Simulation summary

* PdRhZr2 [P4/mmm]: r2SCAN heat of formation -0.69 eV/atom
* LuSmS2F2 [P6_3mc]: PBE heat of formation -2.94 eV/atom